First-principles data

## (101)-oriented alpha-cristobalite SiO2 with a silanol number of 4.9 OH/nm2 (all single silanols), reaction Si-O-H* + InMe3 → Si-O-InMe2* + CH4 (next cycle's ligand exchange; following O-H* + SiCl4 → O-SiCl3* + HCl and then O-SiCl3* + H2O → O-SiCl2(OH)* + HCl and then O-SiCl2(OH)* + H2O → O-SiCl(OH)2* + HCl and then O-SiCl(OH)2* + H2O → O-Si(OH)3* + HCl; the grafted Si is bonded to one O of the surface), in-plane supercell area of 1.63 nm²
transition-state theory on rev-vdW-DF2//r2SCAN+rVV10 results
remark: r2SCAN+rVV10 missed its lab check on barriers
base-10 logarithm of the forward reaction rate constant (s⁻¹) from the adsorbed complex at 300 °C: 8.4
base-10 logarithm of the forward reaction rate constant (s⁻¹) from the adsorbed complex at 400 °C: 9.1